First-principles data

| formula | symmetry | theory | result |
|---|---|---|---|
| N₈Sc₅Ti₃ | R3̄m | DFT (r2SCAN) | 300 K resistivity of 8-nm-wide square nanowires from r2SCAN, corrected for spin-orbit interaction where applicable 31.6 micro-ohm cm; Drude relaxation time at room temperature (r2SCAN, with any spin-orbit correction) 11.6 fs; ρ_ph(77 K) from Ziman's formula (r2SCAN, with any SOC correction) 0.74 micro-ohm cm; unscreened free-carrier plasma energy (r2SCAN meta-GGA, any SOC correction included) 5.25 eV; phonon-limited TCR at room temperature 0.492 % per K; resistivity along the most resistive direction divided by that along the least resistive (r²SCAN, any spin-orbit correction included) 1.03 |
| Al₂PrSi₂ | P3̄m1 | DFT (r2SCAN) | 300 K resistivity of 8-nm-wide square nanowires from r2SCAN, corrected for spin-orbit interaction where applicable 24.1 micro-ohm cm; electron mean free time in the Drude model at room temperature 13.3 fs; ρ_ph(77 K) from Ziman's formula (r2SCAN, with any SOC correction) 2.46 micro-ohm cm; intraband plasma energy at the r2SCAN level 4.48 eV; phonon-limited TCR at room temperature (r2SCAN, including any SOC correction) 0.386 % per K; resistivity along the most resistive direction divided by that along the least resistive (r²SCAN, any spin-orbit correction included) 7.01 |